ωB97M-V//ωB97X-D3(BJ) run on gas-phase pre-insertion complex of NbI5 and SiCl2 leading to Nb(SiCl2I)I4, multiplicity = 1 (remark: not checked against measurements) finished: H − H(separated reactants) at 298 K = -45.5 kJ mol⁻¹
r2SCAN-D4//ωB97X-D3(BJ) run on entrance-channel complex of the gas-phase ZrF4 + CH3 → ZrF3 + CH3F abstraction, spin multiplicity 2 (remark: not checked against measurements) finished: H − H(separated reactants) at 298 K = -20.2 kJ mol⁻¹
PBE0-D3(BJ)//ωB97X-D3(BJ) run on reactant adduct in the vapor-phase ligand-exchange step Al(CH3)2Cl + AlH(CH3)2 → AlH(CH3)Cl + Al(CH3)3, multiplicity = 1 (remark: not checked against measurements) finished: H − H(separated reactants) at 298 K = -143.3 kJ mol⁻¹
PBE0-D3(BJ)//ωB97X-D3(BJ) run on intermediate of the gas-phase ligand exchange Ru(CH3)Cp(CO)2 + AlH3 → RuH(CH3)(CO)2 + AlH2Cp, singlet, with both the reactant and the product bonds (remark: not checked against measurements) finished: H − H(separated reactants) at 298 K = -77.0 kJ mol⁻¹